rev-vdW-DF2//r2SCAN+rVV10 predicts that the reaction O-SiMe2(NMe2)* + N2O → O-SiMe(NMe2)(OMe)* + N2 (oxidant's insertion; following O-H* + SiMe2(NMe2)2 → O-SiMe2(NMe2)* + HNMe2; the grafted Si is bonded to one O of the surface) on hydroxylated (101) surface of α-cristobalite SiO2, 4.9 OH nm⁻², all single silanols (surface cell area 1.63 nm²) (remark: not checked against measurements) has an adsorption energy of the reactant before it reacts (negative values mean binding) of -0.24 eV, a reaction energy from separated reactants to separated products of -2.73 eV, a reaction energy ΔE, separated reactants → separated products, at the most favorable site found of -2.84 eV, an energy of the adsorbed products relative to the separated reactants, before desorption of -2.88 eV and an energy required to desorb the gaseous product of 0.15 eV.
HSE06-D3(BJ)//r2SCAN+rVV10 predicts that the reaction PH3(g) → PH2* + H* (dissociative adsorption) at two neighbouring rebonded atoms at a step's foot (bare Si and bare Si) on clean Si(001)-2×1 with rebonded SB steps (4.73 nm² cell) (remark: not checked against measurements; other bonds change too; the steps were kept buckled, though a level form with spins is lower in some methods) has an adsorption energy of the reactant before it reacts (negative values mean binding) of -1.51 eV.